Simulation summary

WMoCuAl9 (space group #149), neutral point defect Cu_Al (site 1 of 4), 36-atom supercell, referenced to the pure elements by MACE-MPA-0 (machine-learned potential) → defect formation energy 0.27 eV
Ta2SnO6 (space group C2/c), V substituting for Ta, 25% V by GW (G₀W₀@r²SCAN) → calculated widest gap near the Fermi level 2.778 eV, calculated gap between filled and empty levels 2.778 eV
L1₂-ordered Pt3Ag(311) slab, d_slab = 4.8 Å by optB88-vdW (remark: doubtful: it includes the strain energy of another functional's geometry) → surface energy 1.93 J/m²
Rb2ScAgF6 (space group #148) by BEEF-vdW → energy of formation -3.10 eV per atom
Hg2Zn3Se3Te2(11-20) slab (space group #160), d_slab = 8.5 Å by r2SCAN meta-GGA → surface energy 0.18 J/m²
wurtz-stannite Cu2CdSiSe4, point defect As_Cu, 1 of 8 replaced by HSE06 hybrid DFT → substitution energy 2.65 eV
Pt3S2Se2Te2 (space group #156) by DFT-LDA → density of states within about 0.4 eV of the Fermi level 0.336 states/eV per atom
Mg2ZrTiN4 (space group P2/m), P substituting for N (next to 3 Mg, 1 Ti and 2 Zr), 1 in 16 by r²SCAN+rVV10 → substitution energy 3.74 eV
YIrAsO (space group #129), point defect Rh_Ir, 1 of 8 replaced by HSE06 hybrid DFT → density of states within about 0.4 eV of the Fermi level 0.236 states/eV per atom
HfTi7N4 (space group Imm2), (010) surface, 10.4 Å film by vdW-DF-C09 → work function 3.00 eV
Mg7ScRh2Ag6 (space group I4mm) by PET-MAD-S 1.6 (machine-learned potential) → volume 17.3 Å³ per atom
Ta3TiC3Si (space group Cm), neutral H interstitial, 24-atom cell by DFT-LDA → density of states within about 0.4 eV of the Fermi level 0.330 states/eV per atom